Simulation summary

## Be₃MnSe₄ [P4̄3m]
PBEsol+DMFT results
remark: not the ground state
largest lasting moment of a d shell in the paramagnet: 4.776 μB
largest instantaneous moment of a d shell: 4.800 μB

## ThSi2-type yttrium disilicide [I4₁/amd], (110) facet, 5.5 Å thick layer
GGA-PBEsol results
density of states within about 0.2 eV of the Fermi level: 0.450 states/eV per atom

## Ag₅IrSc₆ [Cmmm], (010) facet, 7.1 Å thick layer
PET-OMAD-S (machine-learned potential) results
surface energy: 1.15 J/m²

## Fe6PtNi2 [C2/m], (100) surface, 10.5 Å film
r²SCAN results
density of states within about 0.2 eV of the Fermi level: 0.677 states/eV per atom
spin polarisation near the Fermi level: -57.99 %
largest spin moment on one atom: 3.219 μB

## YMoO3 [Pnma]
HSE results
remark: not the ground state
lattice constant a: 5.769 Å
lattice constant b: 7.837 Å
lattice constant c: 5.395 Å
density: 6.340 g/cm³
mean distance to the nearest neighbour: 2.128 Å
shortest distance between two atoms: 2.099 Å

## AgF₆Pt [P3̄1c], O substituting for F (O_F), dopant: O, 8.33%
GGA-PBEsol results
density of states within about 0.4 eV of the Fermi level: 0.697 states/eV per atom

## Bi2O2Te [I4/mmm], P substituting for Te, 1 in 5
r²SCAN results
lattice constant a: 3.978 Å
lattice constant c: 13.06 Å
mean distance from the doped site to its 22 nearest neighbours: 3.746 Å
change in volume per atom: 1.538 %

## AlAs₄In₅Sb₂ [P1]
r²SCAN results
computed gap between filled and empty levels: 0.080 eV

## Cu₂NiZn₃ [P3̄m1], (101̄0) facet, 7.1 Å thick layer
BEEF-vdW results
density of states within about 0.2 eV of the Fermi level: 0.409 states/eV per atom

## FeHf₄ [I4/m], (100) facet, 11.5 Å thick layer
DFT-LDA results
net moment: 0.00 μB per atom

## Ba2SiSe5 [Cm], neutral Si vacancy, 32-atom cell, from the pure elements
optB88-vdW results
remark: doubtful: it includes the strain energy of another functional's geometry
defect formation energy: 2.95 eV

## Ge₂Ir₂U [P4/nmm], (100) facet, 8.3 Å thick layer
HSE results
remark: not the ground state; doubtful: the result may have an error that comes from the set-up or the analysis
largest spin moment on one atom: 1.988 μB

## In₂Ni₄Sr [I4/mcm], (101) facet, 11.0 Å thick layer
r²SCAN results
work function: 3.53 eV

## Mo₂S₈WZr [P3m1], Bi substituting for Zr (Bi_Zr), on 1 of 4 sublattice sites
r2SCAN+rVV10 results
density of states within about 0.4 eV of the Fermi level: 0.123 states/eV per atom

## Ba₃Ni₂O₆ [I4/mmm], (101) facet, 11.4 Å thick layer
BEEF-vdW results
remark: doubtful: it includes the strain energy of another functional's geometry
surface energy: 0.65 J/m²

## CaNiGe [P4/nmm]
r2SCAN+rVV10 results
density of states within about 0.4 eV of the Fermi level: 0.709 states/eV per atom

## Pd3CuSe6 [R3], Cl substituting for Se (site 1 of 2), 1 in 24
TM results
density of states within about 0.4 eV of the Fermi level: 0.460 states/eV per atom

## MoO₆Sc₂ [P4₂/mnm], (001) facet, 13.9 Å thick layer
HSE results
ionization potential: 5.14 eV

## Mg₄SSe₄Zn [P1]
GGA-PBEsol results
energy of formation: -1.13 eV per atom

## AlAsIn₃N₃ [Pm], neutral In antisite on the As site (In_As), 32-atom cell, μi = μi(pure element)
HSE results
remark: doubtful: it includes the strain energy of another functional's geometry
defect formation energy: -0.74 eV

## BCCuY [P4/nmm], Ni substituting for Cu (Ni_Cu), on 1 of 8 sublattice sites
optB88-vdW results
density of states within about 0.4 eV of the Fermi level: 0.299 states/eV per atom

## La₃LuO₉Y₂ [P3m1], neutral missing La atom (V_La) (site 2 of 3), supercell size: 30 atoms
r2SCAN+D3(BJ) results
net spin moment of the cell: 3 μB
largest spin moment on one atom: 0.343 μB

## AgInTiZn [P4mm], (110) facet, 8.4 Å thick layer
HSEsol results
work function: 4.32 eV

## MoS₄Ta [R3m], neutral missing S atom (V_S) (site 2 of 4), supercell size: 24 atoms
MS0 results
density of states within about 0.4 eV of the Fermi level: 0.195 states/eV per atom

## CoPt2 [I41/amd], (001) surface, 17.2 Å film
r²SCAN results
work function: 5.18 eV

## CaAg2GeSi [I4mm], (100) surface, 6.4 Å film
HSE03 results
remark: doubtful: it includes the strain energy of another functional's geometry
surface energy: 1.00 J/m²

## Ag₂B₂SSe₃ [C2]
vdW-DF-cx results
remark: doubtful: it includes the strain energy of another functional's geometry
energy of formation: -0.15 eV per atom

## InS₂Sb [Cm]
r2SCAN+rVV10 results
shear modulus (Hill average): 14.49 GPa
Young's modulus (Hill average): 37.39 GPa
Poisson's ratio (Hill average): 0.290

## Ce₂N₂Se [P3̄m1], (112̄0) facet, 3.9 Å thick layer
HSE results
computed band gap: 2.52 eV

## Sc5SbTe4 [I4/m], (001) surface, 8.7 Å film
HSE results
density of states within about 0.2 eV of the Fermi level: 0.505 states/eV per atom

## Mg₂Tl [P6̄2m], (101̄0) facet, 14.1 Å thick layer
HSE results
computed band gap: 0.00 eV

## Ge₆MgRh₄ [I4̄2m], (001) facet, 9.0 Å thick layer
HSE results
remark: doubtful: it includes the strain energy of another functional's geometry
surface energy: 1.46 J/m²